CoNiSi4 (R-3m, No. 166), +1% biaxial strain parallel to (10-10) / GFN1-xTB (tight binding) / average volume per atom: 14 Å³/atom
Pb3C2Ge (P3m1, No. 156) / LDA / D(E) averaged from about 0.4 eV below to about 0.4 eV above EF: 0.198 states/eV per atom
Ba2FeNbO6 (P4/mmm, No. 123), -3% biaxial strain parallel to (110) / r2SCAN+rVV10 (remark: not the ground state) / net magnetic moment μ: 0.5 μ_B/atom
Li2CdSiSe4 (I-4) / PBE+D4 / calculated band-gap energy: 2.4 eV